compound & space group & case & theory & formation energy [eV per atom] & experiment \\
\hline
MnBr2 & P-3m1, #164 & - & r2SCAN+rVV10 & -1.22 & formation enthalpy = -92 kcal/mol (298 K, from Mn(s) and liquid Br2, evaluated from literature data) \\
Cd2Sb2O7 & Imma, #74 & - & r2SCAN+rVV10 & -1.60 & - \\
Cs8K4SiTe3F10 & I4/mmm, #139 & - & HSE06 & -2.35 & - \\
CuAl2O4H & R-3m, #166 & - & r2SCAN+U & -2.46 & - \\
BaCa7Ta16O48 & Cm, #8 & spin-unpolarized & r2SCANh & -3.22 & - \\
K2Ca4Si8O21 & P-1, #2 & - & r2SCAN & -3.11 & - \\
ordered Sn0.125Ge0.75Si0.125 & P-42m, #111 & - & r2SCAN+rVV10 & 0.04 & - \\
K2Gd4MgHf2O12 & C2/c, #15 & - & r2SCAN & -3.35 & - \\
Ta9Zn2 & P-1, #2 & - & r2SCAN & 0.03 & - \\
Al4Mo5ReN12 & P-62m, #189 & - & r2SCAN & -0.88 & - \\
Ca20PbHgSn6As6Se18 & P31m, #157 & - & r2SCAN+rVV10 & -1.72 & - \\
Mn2Co8Pt10B & R-3m, #166 & - & r2SCAN & -0.17 & - \\